Calculated properties

At the DD-PBE0 level, interstitial hydrogen in amorphous indium gallium zinc oxide (In:Ga:Zn = 3:1:2) (model 7 (168 atoms/cell), Fermi level at EC, reservoir ½H2) (remark: a learned potential made the glass; not checked against measurements) shows a formation energy at the most stable site (charge +1) of -0.99 eV and a formation energy at the most stable site (charge -1, counting only the hydride at -1) of 0.13 eV.
According to ωB97M-V//ωB97X-D3(BJ), the gas-phase ion-pair formation e⁻ + HfCp(OH)2 → Hf(OH)2⁺ + Cp⁻ + e⁻ (remark: not checked against measurements) has a thermochemical threshold energy at 0 K of 9.02 eV.
At the transition-state theory on HSE06-D3(BJ)//r2SCAN+rVV10 level, the reaction C2H5O* → C2H4 + O* + H* at a full inhibitor layer of ethanol (bound by EtOH + OH* → C2H5O* + H2O; 3.4 per nm²) on amorphous WO3 slab with a surface OH density of 4.1 per nm², modeling the native oxide on tungsten (simulation cell cross-section 1.46 nm²) (remark: r2SCAN+rVV10 missed its lab check on layers' densities and losses; a lower path may exist; may be too low, as electrons probably enter the slab's coarsely sampled conduction band; one patch of a glass that a learned potential made; the loss may only thin the layer; with estimated vibrations) shows a log10 of the net rate per site in s⁻¹, ignoring competing reactions (150 °C) of -7.7, a log10 of the net rate per site in s⁻¹, ignoring competing reactions (250 °C) of -3.7, a log10 of the net rate per site in s⁻¹, ignoring competing reactions (350 °C) of -1.0 and a log10 of the net rate per site in s⁻¹, ignoring competing reactions (450 °C) of 1.0.
At the detailed balance with unit sticking on optB88-vdW//rev-vdW-DF2 level, cyclo[C(CH2CH3)(SiCl3)CHCHCHCH] adsorbed on Ni/Si-terminated NiSi(010) (axes b < a < c) (remark: the same calculation in rev-vdW-DF2 missed its lab check on binding energies) shows a log10 of the desorption rate constant in s⁻¹ (200 °C) of -2.0, a log10 of the desorption rate constant in s⁻¹ (300 °C) of 1.8 and a log10 of the desorption rate constant in s⁻¹ (400 °C) of 4.5.
At the PBEsol on HSE06 geometries level, the Al_{Ga}–F_{i} center in monoclinic InGaZnO4 (P2/m, monoclinic) (Ga and Zn ordered in rows, charge 0, spin 1/2, about C1 symmetry, nucleus: Zn with 5 O at 1.96 to 2.20 Å, 2.2 Å from the atom with the most spin) (remark: the isotropic part lacks core polarization) shows an isotropic ⁶⁷Zn hyperfine coupling a of -15.4 MHz and an axial ⁶⁷Zn hyperfine coupling b (A∥ = a + 2b) of 2.30 MHz.
At the PBEsol (partly with r2SCAN force constants) + T-matrix and Boltzmann transport level, S on O's site in rutile GeO2 (P42/mnm) (neutral, 1e20 defects/cm³, averaged over directions) (remark: the same calculation in r2SCAN missed its lab check) shows a lattice thermal conductivity at 300 K (free paths limited by boundaries to 20 nm) of 12.0 W/(m K), a lattice thermal conductivity at 300 K (free paths limited by boundaries to 100 nm) of 20.2 W/(m K) and a lattice thermal conductivity at 300 K (free paths limited by boundaries to 1000 nm) of 29.6 W/(m K).
According to RPBE on rescaled PBEsol geometries, the A step (close-packed, with a square microfacet) on the (111) surface of Al3Sc (L12 structure, unreconstructed, one layer high, from the vicinal (112) surface with terraces 6.7 Å wide, second lowest-energy edge termination in PBEsol at midway chemical potentials, whose least coordinated atom is Al with 7 neighbours, with 0.33 fewer Sc atoms per period than the crystal and its terraces would have) (remark: the same calculation in r2SCAN+rVV10 missed its lab check) has a step formation energy per period (chemical potentials midway between the pure elements' limits) of 801 meV, a step formation energy per length (chemical potentials midway between the pure elements' limits) of 136.9 meV/Å, a step formation energy per period (Al-rich, at pure Al's chemical potential) of 512 meV and a step formation energy per period (Sc-rich, at pure Sc's chemical potential) of 1091 meV.
At the PBEsol on r2SCAN+rVV10 geometries level, Ti-site co-substituted SrTiO3 perovskite (1 Mg + 2 Nb, 4-f.u. cell) (stress-free P1 cell, most stable ordering found, pseudocubic frame with a ≤ b ≤ c) (remark: not checked against measurements) shows a mean Born effective charge of Ti along a of 6.90 e, a mean Born effective charge of Ti along b of 6.76 e, a mean Born effective charge of Ti along c of 6.70 e, a mean Born effective charge of Mg along a of 2.73 e, a mean Born effective charge of Mg along b of 2.68 e and a mean Born effective charge of Mg along c of 2.68 e.
According to r2SCAN-D4//PBE0-D3(BJ), the gas-phase reaction ZnEt2(NH3) → ZnEt2 + NH3 (remark: not checked against measurements) has a bond dissociation enthalpy at 298 K of 33.3 kJ/mol.
According to DFT-LDA, perovskite (SrTiO3)_4 containing 1 substitutional Ba at Sr positions (stress-free, space group Pmm2, pseudocubic axes a ≤ b ≤ c) (remark: the same calculation in PBEsol on the r2SCAN+rVV10 structure missed its lab check; a lower form of the perovskite cell exists; its symmetry isn't settled) has an optical permittivity along a of 6.41, an optical permittivity along b of 6.31 and an optical permittivity along c of 6.31.
According to GGA-PBEsol, orthorhombic Pca2₁ Hf0.5Zr0.5O2 (single-domain (011) epitaxial film at +2% in-plane biaxial strain, single Hf16Zr16O64 SQS, 1 ∥ long axis, 3 ∥ polarization defined relative to the fluorite phase) (remark: not checked against measurements) has an elastic constant C11 of 283 GPa, an elastic constant C22 of 354 GPa, an elastic constant C33 of 354 GPa, an elastic constant C23 of 110 GPa, an elastic constant C13 of 75 GPa and an elastic constant C12 of 104 GPa.
At the ωB97X-D3(BJ) level, gaseous GeCl3(OAc) (name: (acetato)trichlorogermane) shows a Hirshfeld charge on the Ge atom of 0.49 e, a least positive Hirshfeld charge on one Cl atom of -0.12 e, a most positive Hirshfeld charge on one Cl atom of -0.10 e and a Hirshfeld charge on the acetato ligand of -0.18 e.
At the r²SCAN level, wurtzite GaN with Zn on 16.7% of the cation sites and Si on 16.7% of the cation sites ((0001) film at 0% biaxial strain, one quasi-random Ga32Zn8Si8N48 cell) (remark: not checked against measurements) shows a lattice constant a of 3.155 Å and a lattice constant c of 5.138 Å.
At the transition-state theory on r2SCAN+rVV10 level, the reaction Si-O + HBr → Si-Br + H-O of one molecule with one Si-O bond in amorphous carbon-doped silicon oxide (SiCOH) with a methyl/Si molar ratio of unity (represented by Si22C22O33H66) (at one 1.64 Å bond picked for a low transition state, with the attacked Si bonded to O at 1.62, O at 1.64, O at 1.65 and C at 1.84 Å, and the leaving O to 2 Si at an angle of 127° to the bond) (remark: not checked against measurements; the glass is a bond-switching model; rough, as the saddle's unstable mode wasn't resolved; no tunnelling or back reaction) shows a log10 of the prefactor in s⁻¹ (including the zero-point term, 900 °C) of 11.6.
At the HSE06 on r2SCAN+rVV10 geometries level, Fe-doped tetragonal (P42/nmc) HfO2 with Fe on 6.25% of cation sites and compensating vacancies on 1.56% of O sites (0 GPa, Hf30Fe2O63 quasirandom supercell, single configuration) (remark: the same calculation in r2SCAN+rVV10 missed its lab check; the tetragonal cell is distorted, and is tetragonal only on average) shows an energy relative to the polar Pca21 phase of 26.1 meV per formula unit.
According to r²SCAN, W(Si) Σ3 (112)/[1-10] symmetric tilt grain boundary, bcc W host with Si at the boundary (on a W site at a distance of 1.4 Å from the grain boundary plane, 1 solute atom per 0.74 nm² of boundary) (remark: this method missed its lab check) has a segregation energy from a substitutional site in bulk W (negative if bound) of -0.41 eV.